Computed values

r2SCAN+rVV10 predicts that CsBiMgBr6 in P312 has an electron effective mass for density of states calculations of 2.2 m_e, an effective density of states in the conduction band at 300 K of 7.9e+19 cm^-3, an energy of the next conduction band above the lowest one of 0.14 eV, a hole effective mass mh* of 14 m_e, a mdh* of 21 m_e and an effective density of states for holes at T = 300 K of 2.4e+21 cm^-3.
DFT-r2SCAN predicts that GaCo2Sc in P4/mmm has a CIELAB lightness of 79, an a* coordinate in CIELAB color space of -2, a CIELAB b* (+ yellow, − blue) of 6 and a C* of 6.
r2SCAN shifted to the HSE06 gap predicts that YPaN2Se in I4mm has a n(E ⊥ c) at 589 nm of 3.26 and a real part of the refractive index for E ∥ c at 589 nm of 2.90.
r2SCAN+U predicts that FeCo3Ac4O12 in P-1 has a μ_0M_s of 0.43 T.
DFT-r2SCAN predicts that Ga2Cu5Mn in P4/mmm has a logarithmic volume derivative of the magnetic moment of 0.43 and a bulk modulus of 136 GPa.
r2SCAN+rVV10 gives YLa2P3 in P-3m1 an interband part of Im ε(ω) at a photon energy of 0.5 eV of 6.2, an interband part of Im ε(ω) at a photon energy of 0.75 eV of 11, an interband part of Im ε(ω) at a photon energy of 1 eV of 9.8, an interband part of Im ε(ω) at a photon energy of 1.25 eV of 9.0, an interband part of Im ε(ω) at a photon energy of 1.5 eV of 8.6 and an interband part of Im ε(ω) at a photon energy of 2 eV of 9.0.
DFT-r2SCAN gives TaSeS2 in Pnma a CIELAB lightness of 65, an a* coordinate in CIELAB color space of 3, a CIELAB b* (+ yellow, − blue) of 1 and a C* of 3.
r2SCAN+U shifted to the HSE06 gap gives ScNi2BiO6 in R3 a n(E ⊥ c) at 589 nm of 2.40 and a real part of the refractive index for E ∥ c at 589 nm of 2.31.
DFT-r2SCAN predicts that Rh3Co2La8 in C2/m has an electron occupation of the 4d subshell per rhodium atom of 8.3 and a band center ε_4d − EF of occupied Rh states of -2.76 eV.
DFT-r2SCAN predicts that In2Ti2N in R-3m has a G of 57.6 GPa, a tensile modulus of 148 GPa, a ν of 0.28, a crystal density of 6.84 g cm⁻³, a bulk modulus of 111 GPa and a universal anisotropy factor AU of 0.52.
DFT-r2SCAN predicts that In8Ag2Cu3 in Cmmm has an unscreened Drude ħω_p of 6.73 eV, a minimum unscreened ħω_p over polarizations of 6.32 eV, a lowest plasmon energy of 11.36 eV, a plasmonic FOM (−Re ε/Im ε) at 633 nm of 1.2, a solar absorptance of an opaque sample of 19 % and a visible light transmittance of a 10 nm film of 16 %.
r2SCAN + spin-orbit coupling predicts that Cs2Mg(SCN)4·2H2O in C2/c has a spin splitting of the valence band of 0.00 meV, a valence-band spin-splitting strength αv of 0.00 eV Å, a SOC-induced conduction-band spin splitting of 0.00 meV and a conduction-band spin-splitting coefficient α of 0.00 eV Å.
DFT-r2SCAN predicts that In2AgS3Cl in R-3m has an average Bader charge of Ag of 0.46 e, an average Bader charge of In of 1.47 e, an average Bader charge of S of -0.91 e and an average Bader charge of Cl of -0.68 e.
DFT-r2SCAN predicts that La2CoC in Pmmn has a net spin moment of 0.0 μB per atom.
r2SCAN+rVV10 predicts that C5H8O3S2 in P21/c has an electron effective mass along a direction 2° from [001] of 1.1 m_e, an electron effective mass at 2° from the normal to the bc plane of 5.7 m_e and an electron effective mass along [010] of 10 m_e.
DFT-r2SCAN gives Ga3Au4CuY2 in P-4m2 a real part of the relative permittivity at 633 nm of -10 and an imaginary dielectric function ε2(633 nm) of 10.
r2SCAN+U gives VEuBaO4 in C2 a volume of 14 Å³ per atom.
DFT-r2SCAN gives InAgY2 in P4/mmm a CIELAB lightness of 77, an a* coordinate in CIELAB color space of 2, a CIELAB b* (+ yellow, − blue) of 4 and a C* of 5.
DFT-r2SCAN gives Al2Au5Sr in Immm a real part of the relative permittivity at 633 nm of -15 and an imaginary dielectric function ε2(633 nm) of 17.
DFT-r2SCAN predicts that Ba2Sr6Pd in Fm-3m has an electron occupation of the 5p subshell per barium atom of 6.0, a band center ε_5p − EF of occupied Ba states of -14.81 eV, an electron occupation of the 4d subshell per palladium atom of 9.7 and a band center ε_4d − EF of occupied Pd states of -3.05 eV.
r2SCAN+U predicts that NpK3F6 in P21/c has an energy above hull (E_hull) of 55 meV/atom and a crystal density of 3.96 g cm⁻³.
DFT-r2SCAN gives SrSc2(SeO3)4 in P-1 a calculated smallest valence-to-conduction band separation at the same k-point of 4.53 eV.
DFT-HSE06 gives VNaCl4 in C2/c a calculated band-gap energy of 2.6 eV.
r2SCAN+U+rVV10 gives C4H8N2NiO6 in P21/c an effective mass of electrons in the layer plane of 7.3 m_e, an electron effective mass for density of states calculations of 6.6 m_e, an effective density of states in the conduction band at 300 K of 4.3e+20 cm^-3, an energy of the next same-spin conduction band above the lowest conduction band of 0.00 eV, a hole effective mass mh* of 14 m_e and a mh* (∥ layers) of 11 m_e.